Computed values

Formula	System	Method	Remark	Oxygen K-edge XAS onset (0.25 Mb cross-section threshold) [eV]	O K-edge XAS centroid (528–548 eV) [eV]	1st peak energy in O K-XANES (of 3 peaks) [eV]	Photon energy of O K-edge absorption peak 2 of 3 [eV]	O K-edge XANES peak position (peak 3 of 3) [eV]
low-density non-crystalline InGaZnO4 (mass density 5.24 g/cm³)	O atom (of a hydroxyl; neighbours Zn at 2.00 Å (which has 4 O), Zn at 2.06 Å (4 O), Zn at 2.11 Å (4 O); H at 0.987 Å; 0.99 Å from the defect) at interstitial H (charge +1; as a hydroxyl; nearest metals Zn at 2.4 Å, Zn at 2.4 Å, Zn at 2.7 Å, In at 2.8 Å and Ga at 2.9 Å), broadening = 1 eV, energy calibrated to expt. ZnO peak	r2SCAN with a full core hole	such values missed their lab check; a learned potential made the glass; includes a lasting rearrangement of the glass	533.54	539.44	536.8	538.5	545.3